Calculated properties

InB$_3$N$_3$Sb (Pmm2, #25); r2SCAN+D3(BJ) (remark: doubtful: it includes the strain energy of another functional's geometry); formation energy -0.21 eV per atom
CoAg$_2$Al$_3$ (P3m1, #156); EAM (force field) (remark: doubtful: it relaxed to a cell whose proportions differ from the given one's by over 8%; without LO-TO splitting); highest zone-center phonon frequency 300 cm⁻¹
SrPbRu$_2$O$_6$ (Imm2, #44); MACE-MPA-0 (machine-learned potential); volume 12.7 Å³ per atom
LaScSi$_2$O$_7$ (C2, #5), under 12 GPa; DFT-PBEsol; hole mass (harmonic mean over directions) 1.520 m_e
TeMoO$_6$ (P4/mbm, #127), under 20 GPa; DFT-PBE; calculated band gap 0.83 eV
TaNbMo2 (C2/m); DFT-r2SCAN; calculated band gap 0.00 eV
B2 NiSi (Pm-3m); DFT-PBE; formation energy -0.28 eV per atom [expt.: NiSi (Pnma): formation enthalpy -85.772 kJ/mol]
Ge$_3$Si$_3$N$_8$ (Imm2, #44), +1.5% strain applied along the [100] axis; DFT-PBE; volume 9.4 Å³ per atom
Sr2HfTiO6 (Amm2); SevenNet-0 (machine-learned potential); lowest optical phonon at the zone centre (negative if imaginary) 69.02 cm⁻¹
Mn$_3$CuAs$_2$ (P4mm, #99); DFT (LDA); density of states within about 0.2 eV of the Fermi level 0.675 states/eV per atom; spin polarisation near the Fermi level -28.84 %; largest spin moment on one atom 3.392 μB
HfZrO$_4$ (hafnium zirconate) (Pmmn, #59), +1.6% [100] uniaxial strain, lateral dimensions fixed; DFT-PBEsol; mean electron effective mass 0.88 electron masses
Te$_2$Ta$_2$O$_9$ (Fdd2, #43); DFT-PBEsol (remark: doubtful); hole mass (harmonic mean over directions) 1.419 m_e
Cd5ZnS6 (P3m1), +0.5% biaxial strain in the (0001) plane; DFT-PBEsol; energy relative to the unstrained cell 0.358 meV/atom; mean in-plane stress, positive in tension 0.484 GPa
Cu2SeSO8 (Amm2), -3% biaxial strain in the (001) plane; DFT-PBE; net magnetic moment 0.17 μB per atom
WMo$_2$VS$_8$ (Pmm2, #25); DFT-PBE (remark: doubtful: it includes the strain energy of another functional's geometry); formation energy -0.87 eV per atom
Ge2Ga2Te5 (P-3m1), at 2 GPa; rVV10; density of states at the Fermi level 0.395 states/eV per atom
InS (indium(II) sulfide), 2D slab; DFT (LDA); lowest optical phonon at the zone centre (negative if imaginary) 40.85 cm⁻¹
In$_2$PAs (P3m1, #156); DFT-r2SCAN; bulk modulus 63 GPa
CuGaS2 (P3m1); DFT-PBE; formation energy -0.49 eV per atom
hcp La (P63/mmc), started as hcp; rSCAN; density of states within about 0.2 eV of the Fermi level 1.901 states/eV per atom; mean Fermi velocity 3.549 10⁵ m/s; energy relative to the bcc structure -91.94 meV/atom
ZrNbF$_6$ (Fm$\bar{3}$m, #225), under biaxial strain of +1% in the (111) plane; PW91; volume 18.3 Å³ per atom
InGa2Al2As5 (Imm2); TPSS; calculated band gap 0.58 eV
AgCuBr$_2$ (P3m1, #156); DFT-PBE; lattice constant a 4.173 Å; lattice constant c 7.154 Å; density 5.097 g/cm³; mean distance to the nearest neighbour 2.533 Å; shortest distance from Cu to its first shell of neighbours 2.464 Å; longest distance from Cu to its first shell of neighbours 2.523 Å
RhCu$_3$ (Cmmm, #65), under biaxial strain of +0.75% in the (001) plane; DFT-PBE; density of states within about 0.2 eV of the Fermi level 0.760 states/eV per atom; mean Fermi velocity 3.727 10⁵ m/s; energy relative to the unstrained cell 0.711 meV/atom